DFT results

A Ga atom (bonded to 4 O; 3.80 Å from the defect) at interstitial H (charge -1; as H on metal; nearest metals Ga at 1.6 Å, Ga at 2.5 Å, Zn at 2.7 Å, Ga at 2.8 Å and Zn at 3.0 Å) in amorphous Ga-Zn oxide (Ga:Zn = 1:1) was studied in HSE06 on r²SCAN geometries (remark: such values missed their lab check; a learned potential made the glass; usually not the lowest form at this charge; includes a lasting rearrangement of the glass), where its quadrupole interaction constant C_Q of the ⁷¹Ga nucleus equals 15.7 MHz. Within HSE06 on r²SCAN geometries, a Ga atom (bonded to 4 O and 1 H; to 5 O without the defect; 1.82 Å from the defect) at an O vacancy holding two H (charge +2; as one H on metal and a hydroxyl; the missing O was bonded to 3 Ga and 1 Zn; nearest metals Ga at 1.8 Å, Ga at 2.0 Å, Ga at 2.4 Å, Zn at 2.7 Å and Ga at 3.5 Å) in amorphous InGaZnO_x (In/Ga/Zn molar ratio 1/4/1) (remark: such values missed their lab check; a learned potential made the glass) is found to have a quadrupole interaction constant C_Q of the ⁷¹Ga nucleus of 8.4 MHz. Within LAK on r²SCAN geometries, a Ga atom (bonded to 5 O at 1.89 to 2.02 Å) in non-crystalline Ga2O3 (defect-free, melt-quenched sample 6) (remark: such values missed their lab check; a learned potential made the glass) is found to have a quadrupole interaction constant C_Q of the ⁷¹Ga nucleus of -17.4 MHz. Within LAK on r²SCAN geometries, a Ga atom (bonded to 5 O; 2.33 Å from the defect) at an O vacancy (charge 0; the missing O was bonded to 4 Ga; nearest metals Ga at 1.5 Å, Ga at 2.0 Å, Ga at 2.3 Å, Ga at 2.4 Å and Ga at 3.3 Å) in amorphous In-Ga oxide (In:Ga = 1:5) (remark: such values missed their lab check; a learned potential made the glass) is found to have a quadrupole interaction constant C_Q of the ⁷¹Ga nucleus of -14.7 MHz. Within LAK on r²SCAN geometries, a Ga atom (bonded to 4 O at 1.82 to 1.87 Å) (the higher in coupling of 2 such) in non-crystalline Ga-Zn oxide of metal composition Ga:Zn = 5:1 (defect-free, melt-quenched sample 7) (remark: such values missed their lab check; a learned potential made the glass) is found to have a quadrupole interaction constant C_Q of the ⁷¹Ga nucleus of 18.3 MHz. Within HSE06 on r²SCAN geometries, a Ga atom (bonded to 5 O; 3.04 Å from the defect) at interstitial H (charge -1; as H on metal; nearest metals Ga at 1.7 Å, In at 1.9 Å, Ga at 3.0 Å, In at 3.2 Å and In at 3.4 Å) in amorphous In-Ga oxide (In:Ga = 2:1) (remark: such values missed their lab check; a learned potential made the glass; the structure isn't a minimum in HSE06; usually not the lowest form at this charge) is found to have a quadrupole interaction constant C_Q of the ⁷¹Ga nucleus of -22.6 MHz. Within r²SCAN with semicore states, a Ga atom (bonded to 5 O at 1.84 to 2.22 Å) in non-crystalline In-Ga oxide of metal composition In:Ga = 1:2 (defect-free, melt-quenched sample 4) (remark: such values missed their lab check; a learned potential made the glass) is found to have a quadrupole interaction constant C_Q of the ⁷¹Ga nucleus of -19.2 MHz. A Ga atom (bonded to 4 O at 1.83 to 1.90 Å) in non-crystalline In-Ga oxide of metal composition In:Ga = 1:1 (defect-free, melt-quenched sample 8) was studied in r²SCAN with semicore states (remark: such values missed their lab check; a learned potential made the glass; the sign means little, as η is near 1), where its quadrupole interaction constant C_Q of the ⁷¹Ga nucleus equals -10.3 MHz. A Ga atom (bonded to 4 O; 3.87 Å from the defect) at interstitial H (charge -1; as H on metal; nearest metals Zn at 1.6 Å, Zn at 1.8 Å, Zn at 3.0 Å, Zn at 3.6 Å and Ga at 3.7 Å) in amorphous In-Ga-Zn oxide (In:Ga:Zn = 3:1:2) was studied in r²SCAN (remark: such values missed their lab check; a learned potential made the glass; usually not the lowest form at this charge; includes a lasting rearrangement of the glass), where its quadrupole interaction constant C_Q of the ⁷¹Ga nucleus equals 19.2 MHz and its quadrupolar asymmetry equals 0.56. Within LAK on r²SCAN geometries, a Ga atom (bonded to 5 O; 3.10 Å from the defect) at an O vacancy (charge 0; the missing O was bonded to 3 Ga and 1 Zn; nearest metals Ga at 1.6 Å, Ga at 1.7 Å, Ga at 2.1 Å, Zn at 2.4 Å and Ga at 3.1 Å) in non-crystalline Ga-Zn oxide of metal composition Ga:Zn = 1:2 (remark: such values missed their lab check; a learned potential made the glass; the sign means little, as η is near 1) is found to have a quadrupole interaction constant C_Q of the ⁷¹Ga nucleus of -11.3 MHz. Within r²SCAN with semicore states, a Ga atom (bonded to 4 O at 1.83 to 1.87 Å) (the 3rd highest in coupling of 3 such) in non-crystalline Ga-Zn oxide of metal composition Ga:Zn = 2:1 (defect-free, melt-quenched sample 4) (remark: such values missed their lab check; a learned potential made the glass) is found to have a quadrupole interaction constant C_Q of the ⁷¹Ga nucleus of -12.3 MHz. A Ga atom (bonded to 4 O; 3.02 Å from the defect) at interstitial H (charge -1; as a hydroxyl; nearest metals Ga at 2.5 Å, In at 2.7 Å, In at 2.8 Å, In at 3.0 Å and Ga at 3.0 Å) in amorphous In-Ga-Zn oxide (In:Ga:Zn = 2:3:1) was studied in LAK on r²SCAN geometries (remark: such values missed their lab check; a learned potential made the glass; it may ionize in a larger cell; metals trap two of the electrons, and in HSE06 such forms are almost never as stable as charge +1), where its quadrupole interaction constant C_Q of the ⁷¹Ga nucleus equals 10.3 MHz. A Ga atom (bonded to 4 O; 3.27 Å from the defect) at interstitial H (charge -1; as H on metal; nearest metals In at 1.8 Å, In at 1.9 Å, Zn at 3.0 Å, In at 3.2 Å and Ga at 3.2 Å) in amorphous InGaZnO_x (In/Ga/Zn molar ratio 3/2/1) was studied in LAK on r²SCAN geometries (remark: such values missed their lab check; a learned potential made the glass; usually not the lowest form at this charge; includes a lasting rearrangement of the glass), where its quadrupole interaction constant C_Q of the ⁷¹Ga nucleus equals 21.3 MHz. Within LAK on r²SCAN geometries, a Ga atom (bonded to 5 O; to 4 O without the defect; 2.71 Å from the defect) at interstitial H (charge +1; as a hydroxyl; nearest metals Zn at 2.3 Å, Ga at 2.6 Å, Ga at 2.7 Å, In at 2.9 Å and Zn at 2.9 Å) in amorphous InGaZnO_x (In/Ga/Zn molar ratio 1/1/4) (remark: such values missed their lab check; a learned potential made the glass) is found to have a quadrupole interaction constant C_Q of the ⁷¹Ga nucleus of 27.3 MHz. A Ga atom (bonded to 5 O; 3.16 Å from the defect) at an O vacancy with one H 2.3 Å away (charge -1; as H on metal; the missing O was bonded to 3 In and 1 Ga; the metals nearest to the vacant site are In at 1.9 Å, In at 1.9 Å, Ga at 2.1 Å, In at 2.6 Å and Ga at 3.6 Å) in non-crystalline InGaZnO4 was studied in LAK on r²SCAN geometries (remark: such values missed their lab check; a learned potential made the glass; it may ionize in a larger cell; metals trap two of the electrons, and in HSE06 such forms are almost never as stable as charge +1), where its quadrupole interaction constant C_Q of the ⁷¹Ga nucleus equals -21.9 MHz. Within HSE06 on r²SCAN geometries, a Ga atom (bonded to 4 O; 3.57 Å from the defect) at an O vacancy with one H 2.9 Å away (charge -1; as H on metal; the missing O was bonded to 2 In, 1 Ga and 1 Zn; the metals nearest to the vacant site are Ga at 1.6 Å, In at 1.9 Å, Zn at 2.3 Å, In at 2.3 Å and Zn at 3.0 Å) in amorphous InGaZnO_x (In/Ga/Zn molar ratio 2/1/1) (remark: such values missed their lab check; a learned potential made the glass; it may ionize in a larger cell; metals trap two of the electrons, and in HSE06 such forms are almost never as stable as charge +1) is found to have a quadrupole interaction constant C_Q of the ⁷¹Ga nucleus of -24.0 MHz. A Ga atom (bonded to 5 O at 1.85 to 2.04 Å) in amorphous InGaZnO_x (In/Ga/Zn molar ratio 1/3/6) (defect-free, melt-quenched sample 8) was studied in r²SCAN with semicore states (remark: such values missed their lab check; a learned potential made the glass), where its quadrupole interaction constant C_Q of the ⁷¹Ga nucleus equals -20.0 MHz. Within r²SCAN with semicore states, a Ga atom (bonded to 4 O at 1.80 to 1.89 Å) (the higher in coupling of 2 such) in non-crystalline Ga-Zn oxide of metal composition Ga:Zn = 1:5 (defect-free, melt-quenched sample 3) (remark: such values missed their lab check; a learned potential made the glass) is found to have a quadrupole interaction constant C_Q of the ⁷¹Ga nucleus of 11.9 MHz. Within r²SCAN, a Ga atom (bonded to 4 O; to 5 O without the defect; 3.75 Å from the defect) at interstitial H (charge -1; as H on metal; nearest metals In at 1.8 Å, In at 2.1 Å, Zn at 3.0 Å, In at 3.1 Å and In at 3.4 Å) in amorphous InGaZnO_x (In/Ga/Zn molar ratio 4/1/1) (remark: such values missed their lab check; a learned potential made the glass; usually not the lowest form at this charge) is found to have a quadrupole interaction constant C_Q of the ⁷¹Ga nucleus of 22.2 MHz and a quadrupolar asymmetry of 0.30. A Ga atom (bonded to 4 O at 1.80 to 1.90 Å) in amorphous InGaZnO_x (In/Ga/Zn molar ratio 1/1/2) (defect-free, melt-quenched sample 7) was studied in r²SCAN with semicore states (remark: such values missed their lab check; a learned potential made the glass; the sign means little, as η is near 1), where its quadrupole interaction constant C_Q of the ⁷¹Ga nucleus equals 15.1 MHz.